r²SCAN+D3(BJ) gives Ga substituting for Sn in Hf₃Sn₂S₂Se₈ (space group P3̄m1, #164) (1-in-6 replacement) a cell length a of 3.724 Å, a lattice parameter c of 30.81 Å, an average of the 6 shortest interatomic distances from the doping site of 2.567 Å and a change in cell volume per atom of -1.167 %.
DFT-r2SCAN predicts that Sb substituting for Bi in Ag₄SnBi (space group F4̄3m, #216) (1-in-4 replacement) has a cell length a of 7.967 Å, an average of the 16 shortest interatomic distances from the doping site of 3.315 Å and a change in cell volume per atom of -0.528 %.
DFT-HSE06 predicts that AgBi₂O₃F (space group P2₁/m, #11) has a cell length a of 7.749 Å, a b-axis length of 3.549 Å, a lattice parameter c of 8.784 Å, a crystal density of 8.291 g cm⁻³, a mean NN distance of 2.164 Å and a β (conventional cell) of 100.6 °.
DFT-r2SCAN gives Sn₃Ge₅ (space group P4̄m2, #115) a cell length a of 4.255 Å and a lattice parameter c of 12.05 Å.
DFT-r2SCAN gives Cu substituting for Zn (3-fold site) in Ca₃RhZn₃ (space group P1̄, #2) (1-in-12 replacement) a cell length a of 4.167 Å, a b-axis length of 5.795 Å, a lattice parameter c of 14.67 Å, an average of the 3 shortest interatomic distances from the doping site of 2.524 Å and a change in cell volume per atom of -0.318 %.
DFT-r2SCAN gives F substituting for O in Zr9Mo4O3 (space group P63/mmc) (1 in 6) a cell length a of 8.679 Å, a lattice parameter c of 8.503 Å, an average of the 6 shortest interatomic distances from the doping site of 2.383 Å and a change in cell volume per atom of 0.725 %.
DFT-r2SCAN predicts that Co substituting for Cu in copper monoxide (CuO) (space group P4₂/mmc, #131) (1-in-16 replacement) has a cell length a of 2.880 Å, a lattice parameter c of 5.160 Å, an average of the 4 shortest interatomic distances from the doping site of 1.846 Å and a change in cell volume per atom of -0.325 %.
DFT-r2SCAN predicts that Sc₅SnTe₅ (space group C2/m, #12) has a cell length a of 13.12 Å, a b-axis length of 5.883 Å, a lattice parameter c of 8.276 Å, a crystal density of 5.377 g cm⁻³, a mean NN distance of 2.909 Å and a β (conventional cell) of 108.4 °.
DFT-HSE06 predicts that RbK₂I₃ (space group P3̄m1, #164) has a cell length a of 5.120 Å, a lattice parameter c of 12.56 Å, a crystal density of 3.171 g cm⁻³, a mean NN distance of 3.604 Å and a separation of the closest pair of atoms of 3.586 Å.
DFT-HSE06 gives Bi substituting for Se in MgSe (space group P42/mnm) (1 in 16) a cell length a of 7.217 Å, a lattice parameter c of 4.318 Å, an average of the 4 shortest interatomic distances from the doping site of 2.848 Å and a change in cell volume per atom of 2.057 %.
DFT-r2SCAN predicts that C substituting for N in InAl2NP2 (space group I-4m2) (1 in 5) has a cell length a of 3.753 Å, a lattice parameter c of 15.33 Å, an average of the 4 shortest interatomic distances from the doping site of 2.134 Å and a change in cell volume per atom of 1.010 %.
DFT-r2SCAN predicts that Cu substituting for Mn (site 1 of 2) in YScMn2CSi2 (space group Cm) (1 in 8) has a cell length a of 10.45 Å, a b-axis length of 3.745 Å, a lattice parameter c of 6.750 Å, a mean nearest-neighbor distance dNN of the dopant site of 1.948 Å and a change in cell volume per atom of 0.023 %.